Computed values

RPBE run on interstitial N at the metastable form of the coincidence interface of IrAl(110) with O-terminated α-quartz SiO2(0001), one solute atom per 1.27 nm², matched at 10:6 surface cells, rotated by 0°, SiO2 strained by 1.4% and -0.6% (remark: not checked against measurements; an idealized interface, with no sites tried inside the SiO2; the partner has distorted; the clean interface may be only metastable) finished: lowest segregation energy relative to an interstitial site in bulk IrAl (negative = favored) = -3.36 eV